{"compound": "AlMg2AgTe4", "space_group": "I-42m", "method": "r²SCAN+rVV10", "nearest neighbours (Al–Te) [Å]": 2.62, "nearest neighbours (Mg–Te) [Å]": 2.78, "nearest neighbours (Ag–Te) [Å]": 2.81}
{"compound": "AlMnSc", "space_group": "Imma", "method": "r²SCAN", "nearest neighbours (Mn–Mn) [Å]": 2.62, "nearest neighbours (Mn–Al) [Å]": 2.65, "nearest neighbours (Sc–Al) [Å]": 3.09}
{"compound": "L-antimony(III) oxide fluoride", "method": "r²SCAN+rVV10", "nearest neighbours (Sb–F) [Å]": 1.97, "nearest neighbours (Sb–O) [Å]": 2.01}
{"compound": "Zn3In2Cl8", "space_group": "C2/m", "method": "r²SCAN+rVV10", "nearest neighbours (Zn–Cl) [Å]": 2.23, "nearest neighbours (In–Cl) [Å]": 2.86}
{"compound": "CuAl2-type In2Ag", "method": "r²SCAN", "nearest neighbours (Ag–Ag) [Å]": 2.83, "nearest neighbours (Ag–In) [Å]": 2.97}
{"compound": "Nb2SrBa3O9", "space_group": "P-3m1", "method": "r²SCAN", "nearest neighbours (Nb–O) [Å]": 1.89, "nearest neighbours (Sr–O) [Å]": 2.39, "nearest neighbours (Ba–O) [Å]": 2.85}
{"compound": "Y3Sn4", "space_group": "Cmcm", "method": "r²SCAN", "nearest neighbours (Sn–Sn) [Å]": 2.93, "nearest neighbours (Y–Sn) [Å]": 3.05}
{"compound": "BiRu2O6", "space_group": "P-31m", "method": "r²SCAN", "nearest neighbours (Ru–O) [Å]": 1.97, "nearest neighbours (Bi–O) [Å]": 2.35}
{"compound": "Sc4C2F3", "space_group": "P-3m1", "method": "r²SCAN+rVV10", "nearest neighbours (Sc–F) [Å]": 2.20, "nearest neighbours (Sc–C) [Å]": 2.21}
{"compound": "AlTeSe4", "space_group": "P2/m", "method": "r²SCAN+rVV10", "nearest neighbours (Al–Se) [Å]": 2.57, "nearest neighbours (Te–Se) [Å]": 2.71}
{"compound": "RbB5O6(OH)4·2H2O", "space_group": "Aea2", "method": "r²SCAN+rVV10", "nearest neighbours (H–O) [Å]": 0.98, "nearest neighbours (B–O) [Å]": 1.36, "nearest neighbours (Rb–O) [Å]": 2.88}
{"compound": "Be2PN3", "space_group": "Cmc2_1", "method": "r²SCAN", "nearest neighbours (P–N) [Å]": 1.61, "nearest neighbours (Be–N) [Å]": 1.72}
{"compound": "Hg2MgTe3", "space_group": "Cc", "method": "r²SCAN+rVV10", "nearest neighbours (Mg–Te) [Å]": 2.78, "nearest neighbours (Hg–Te) [Å]": 2.82}
{"compound": "Tl2SeO3 (thallous selenite)", "space_group": "C2/m", "method": "r²SCAN+rVV10", "nearest neighbours (Se–O) [Å]": 1.69, "nearest neighbours (Tl–O) [Å]": 2.47}
{"compound": "SiPF", "space_group": "R3m", "method": "r²SCAN+rVV10", "nearest neighbours (Si–F) [Å]": 1.60, "nearest neighbours (Si–P) [Å]": 2.24}
{"compound": "CrCl2F", "space_group": "Immm", "method": "r²SCAN+U+rVV10", "nearest neighbours (Cr–F) [Å]": 1.91, "nearest neighbours (Cr–Cl) [Å]": 2.35}
{"compound": "Be8Na6O11", "space_group": "P-1", "method": "r²SCAN", "nearest neighbours (Be–O) [Å]": 1.53, "nearest neighbours (Na–O) [Å]": 2.28}
{"compound": "BeTe", "space_group": "R-3m", "method": "r²SCAN+rVV10", "nearest neighbours (Be–Te) [Å]": 2.45}
{"compound": "Ti4YCa3O12", "space_group": "Pm", "method": "r²SCAN", "nearest neighbours (Ti–O) [Å]": 1.95, "nearest neighbours (Y–O) [Å]": 2.27, "nearest neighbours (Ca–O) [Å]": 2.33}
{"compound": "La2Si2O7", "space_group": "P1", "method": "r²SCAN", "nearest neighbours (Si–O) [Å]": 1.59, "nearest neighbours (La–O) [Å]": 2.36}
{"compound": "Ti6C2O", "space_group": "P4_2/mnm", "method": "r²SCAN", "nearest neighbours (Ti–C) [Å]": 2.09, "nearest neighbours (Ti–O) [Å]": 2.09}
{"compound": "BaNi2As2O8", "space_group": "R-3", "method": "r²SCAN+U", "nearest neighbours (As–O) [Å]": 1.66, "nearest neighbours (Ni–O) [Å]": 2.06, "nearest neighbours (Ba–O) [Å]": 2.92}
{"compound": "SiSe (silicon monoselenide)", "space_group": "C2", "method": "r²SCAN+rVV10", "nearest neighbours (Si–Se) [Å]": 2.31}
{"compound": "PtBiTe", "space_group": "P3m1", "method": "r²SCAN+rVV10", "nearest neighbours (Pt–Te) [Å]": 2.69, "nearest neighbours (Bi–Pt) [Å]": 2.77}
{"compound": "VTaTe4", "space_group": "P2/m", "method": "r²SCAN+rVV10", "nearest neighbours (V–Te) [Å]": 2.74, "nearest neighbours (Ta–Te) [Å]": 2.78}
{"compound": "ilmenite-type magnesium metasilicate", "method": "r²SCAN", "nearest neighbours (Si–O) [Å]": 1.76, "nearest neighbours (Mg–O) [Å]": 1.99}
{"compound": "CdMgTe2", "space_group": "I-42d", "method": "r²SCAN+rVV10", "nearest neighbours (Mg–Te) [Å]": 2.78, "nearest neighbours (Cd–Te) [Å]": 2.83}
{"compound": "Nb3TeCl7", "space_group": "P-3m1", "method": "r²SCAN+rVV10", "nearest neighbours (Nb–Cl) [Å]": 2.42, "nearest neighbours (Nb–Te) [Å]": 2.71}
{"compound": "O3-NaTiS2", "space_group": "R-3m", "method": "r²SCAN", "nearest neighbours (Ti–S) [Å]": 2.50, "nearest neighbours (Na–S) [Å]": 2.81}
{"compound": "MnLiI3", "space_group": "C2/m", "method": "r²SCAN+U+rVV10", "nearest neighbours (Mn–I) [Å]": 2.70, "nearest neighbours (Li–I) [Å]": 2.84}
{"compound": "PbZrO3 (lead(II) zirconate)", "space_group": "Pnma", "method": "r²SCAN", "nearest neighbours (Zr–O) [Å]": 2.10, "nearest neighbours (Pb–O) [Å]": 2.53}
{"compound": "Ca2NiZn", "space_group": "R3m", "method": "r²SCAN+rVV10", "nearest neighbours (Ni–Zn) [Å]": 2.37, "nearest neighbours (Ca–Ni) [Å]": 3.03, "nearest neighbours (Ca–Zn) [Å]": 3.03}